Calculated properties

* As1 In3 N1 Sb1 [P3m1]: SevenNet-0 (machine-learned potential) (remark: without LO-TO splitting) highest phonon wavenumber at q = 0 (without LO–TO splitting) 440 1/cm